Calculated properties

Task: estimate the r2SCAN+rVV10 result for Sb4As3 (R-3m, rhombohedral).
Answer: colour CIELAB (L*) 85, colour CIELAB (a*) 0.00, colour CIELAB (b*) -4 and colour CIELAB (C*) 4

Q: What does r2SCAN give for SrNi2Ga2 (P4/nmm, tetragonal)?
A: The colour CIELAB (L*) is 83, the colour CIELAB (a*) is 0.00, the colour CIELAB (b*) is 8 and the colour CIELAB (C*) is 8.

Q: What does r2SCAN+rVV10 give for Ti3Te4Se2 (P3m1, trigonal)?
A: The colour CIELAB (L*) is 66, the colour CIELAB (a*) is -3, the colour CIELAB (b*) is 2 and the colour CIELAB (C*) is 4.

Task: estimate the r2SCAN result for CaLaPdGa (F-43m, cubic).
Answer: colour CIELAB (L*) 76, colour CIELAB (a*) -9, colour CIELAB (b*) -1 and colour CIELAB (C*) 9

Task: estimate the r2SCAN result for TaNb2Si2 (P4/mbm, tetragonal).
Answer: colour CIELAB (L*) 78, colour CIELAB (a*) 1, colour CIELAB (b*) 7 and colour CIELAB (C*) 7

Q: What does r2SCAN give for Ba2Au3Sn6 (P-62m, hexagonal)?
A: The colour CIELAB (L*) is 80, the colour CIELAB (a*) is 2, the colour CIELAB (b*) is -1 and the colour CIELAB (C*) is 2.

Q: What does r2SCAN give for Hf2RhAu (C2/m, monoclinic)?
A: The colour CIELAB (L*) is 77, the colour CIELAB (a*) is 2, the colour CIELAB (b*) is 8 and the colour CIELAB (C*) is 9.

Q: What does r2SCAN give for Sc4RuGa3 (Pmm2, orthorhombic)?
A: The colour CIELAB (L*) is 77, the colour CIELAB (a*) is 4, the colour CIELAB (b*) is 5 and the colour CIELAB (C*) is 7.

Q: What does r2SCAN give for BaLa4In5 (P4/mmm)?
A: The colour CIELAB (L*) is 83, the colour CIELAB (a*) is -4, the colour CIELAB (b*) is 4 and the colour CIELAB (C*) is 5.

Q: What does r2SCAN give for Sr5Al5Sb (P-6m2, hexagonal)?
A: The colour CIELAB (L*) is 75, the colour CIELAB (a*) is 6, the colour CIELAB (b*) is -1 and the colour CIELAB (C*) is 6.

Task: estimate the r2SCAN result for NiAu3 (P4/mmm, tetragonal).
Answer: colour CIELAB (L*) 84, colour CIELAB (a*) 1, colour CIELAB (b*) 5 and colour CIELAB (C*) 6

Task: estimate the r2SCAN result for YAgSi (Pnma, orthorhombic).
Answer: colour CIELAB (L*) 78, colour CIELAB (a*) -3, colour CIELAB (b*) 7 and colour CIELAB (C*) 8

Task: estimate the r2SCAN result for ScMoB2 (Amm2, orthorhombic).
Answer: colour CIELAB (L*) 73, colour CIELAB (a*) 2, colour CIELAB (b*) 1 and colour CIELAB (C*) 3

Task: estimate the r2SCAN result for Ag6F5 (C2/m, monoclinic).
Answer: colour CIELAB (L*) 51, colour CIELAB (a*) 3, colour CIELAB (b*) 14 and colour CIELAB (C*) 14

Q: What does r2SCAN give for Ag3F4 (I4/mmm, tetragonal)?
A: The colour CIELAB (L*) is 14, the colour CIELAB (a*) is 5, the colour CIELAB (b*) is -26 and the colour CIELAB (C*) is 26.

Task: estimate the r2SCAN result for Au2P3 (C2/m, monoclinic).
Answer: colour CIELAB (L*) 73, colour CIELAB (a*) -1, colour CIELAB (b*) 0.00 and colour CIELAB (C*) 1

Q: What does r2SCAN give for Ba2RhAg2 (C2/m, monoclinic)?
A: The colour CIELAB (L*) is 74, the colour CIELAB (a*) is 0.00, the colour CIELAB (b*) is -2 and the colour CIELAB (C*) is 2.

Q: What does r2SCAN give for Sc4PS2 (Cmcm, orthorhombic)?
A: The colour CIELAB (L*) is 71, the colour CIELAB (a*) is 1, the colour CIELAB (b*) is 6 and the colour CIELAB (C*) is 6.

Task: estimate the r2SCAN result for Mg4NiRh (P4/mmm, tetragonal).
Answer: colour CIELAB (L*) 76, colour CIELAB (a*) 4, colour CIELAB (b*) -4 and colour CIELAB (C*) 6

Q: What does r2SCAN give for Sc4Ga3Sn (Pmm2, orthorhombic)?
A: The colour CIELAB (L*) is 73, the colour CIELAB (a*) is 2, the colour CIELAB (b*) is 3 and the colour CIELAB (C*) is 4.

Task: estimate the r2SCAN result for ordered MnNi2Ga0.5Al0.5 (P4/mmm, tetragonal).
Answer: colour CIELAB (L*) 74, colour CIELAB (a*) -3, colour CIELAB (b*) 3 and colour CIELAB (C*) 4

Q: What does r2SCAN give for Mg5Au4Al (P4/mmm)?
A: The colour CIELAB (L*) is 95, the colour CIELAB (a*) is -1, the colour CIELAB (b*) is 1 and the colour CIELAB (C*) is 1.

Task: estimate the r2SCAN result for Ba2Cu5Zn5 (Pmmm).
Answer: colour CIELAB (L*) 84, colour CIELAB (a*) 5, colour CIELAB (b*) 5 and colour CIELAB (C*) 7

Q: What does r2SCAN give for Zr3CuAl3Ge2 (P-62m, hexagonal)?
A: The colour CIELAB (L*) is 79, the colour CIELAB (a*) is -4, the colour CIELAB (b*) is 3 and the colour CIELAB (C*) is 5.

Task: estimate the r2SCAN result for Mg3In3Sn (P6_3/m, hexagonal).
Answer: colour CIELAB (L*) 96, colour CIELAB (a*) 0.00, colour CIELAB (b*) 0.00 and colour CIELAB (C*) 0.00

Task: estimate the r2SCAN result for Lu5In3O (I4/mcm, tetragonal).
Answer: colour CIELAB (L*) 80, colour CIELAB (a*) -3, colour CIELAB (b*) 16 and colour CIELAB (C*) 16

Q: What does r2SCAN give for Co2WAl (P4/mmm, tetragonal)?
A: The colour CIELAB (L*) is 77, the colour CIELAB (a*) is 1, the colour CIELAB (b*) is 2 and the colour CIELAB (C*) is 3.

Q: What does r2SCAN+rVV10 give for Ca2LaRu (Cmcm, orthorhombic)?
A: The colour CIELAB (L*) is 78, the colour CIELAB (a*) is -1, the colour CIELAB (b*) is 5 and the colour CIELAB (C*) is 5.

Task: estimate the r2SCAN result for ordered HfGa0.5Al0.5 (Amm2, orthorhombic).
Answer: colour CIELAB (L*) 74, colour CIELAB (a*) 0.00, colour CIELAB (b*) 3 and colour CIELAB (C*) 3

Q: What does r2SCAN give for Hf2Ge (I4/mcm, tetragonal)?
A: The colour CIELAB (L*) is 73, the colour CIELAB (a*) is 1, the colour CIELAB (b*) is 1 and the colour CIELAB (C*) is 1.

Task: estimate the r2SCAN result for La2AgAu (Pmc21).
Answer: colour CIELAB (L*) 80, colour CIELAB (a*) 1, colour CIELAB (b*) 15 and colour CIELAB (C*) 15

Task: estimate the r2SCAN result for Ca7Al10 (R-3m, rhombohedral).
Answer: colour CIELAB (L*) 80, colour CIELAB (a*) -1, colour CIELAB (b*) 1 and colour CIELAB (C*) 2